Computed values

Within r2SCAN, an O vacancy with added NH near the interface of orthorhombic HfO2(100) on amorphous SiO2 (0.3 Å into the orthorhombic HfO2 from interface 1) (remark: one site in one model; this method missed its lab check) is found to have a d(N-H), q = 0 of 1.022 Å, a harmonic-approximation N-H stretch wavenumber ν̃ at q = 0 of 3412 cm-1, a N-H stretching-mode wavenumber including anharmonicity, charge state 0 of 3260 cm-1, a harmonic N-D stretching-mode wavenumber in the 0 charge state of 2493 cm-1 and an anharmonic fundamental N–²H stretch wavenumber, charge state 0 of 2411 cm-1.

Within r2SCAN, a Si dangling bond (backed by two C and one N) with added NH2 near the interface of nitrided SiO2 on 4H-SiC(11-20) (0.7 Å into the 4H-SiC from interface 2) (remark: one site in one model; its depth differs with its charge; this method missed its lab check) is found to have a d(N-H), q = 0 of 1.006 Å, a harmonic-approximation N-H stretch wavenumber ν̃ at q = 0 of 3609 cm-1, a N-H stretching-mode wavenumber including anharmonicity, charge state 0 of 3453 cm-1, a harmonic N-D stretching-mode wavenumber in the 0 charge state of 2637 cm-1 and an anharmonic fundamental N–²H stretch wavenumber, charge state 0 of 2553 cm-1.

Si on Ga's site with added H near the interface of pseudomorphic Al0.25Ga0.75N on GaN(0001) (interface 1 (Al0.25Ga0.75N on Ga-polar GaN(0001)), 3.6 Å into the GaN) was studied in r2SCAN (remark: one site in one model; the passivant doesn't stay bonded at the defect; this method missed its lab check), where its d(N-H), q = +2 equals 1.013 Å, its harmonic-approximation N-H stretch wavenumber ν̃ at q = +2 equals 3509 cm-1, its N-H stretching-mode wavenumber including anharmonicity, charge state +2 equals 3365 cm-1, its harmonic N-D stretching-mode wavenumber in the +2 charge state equals 2564 cm-1 and its anharmonic fundamental N–²H stretch wavenumber, charge state +2 equals 2486 cm-1.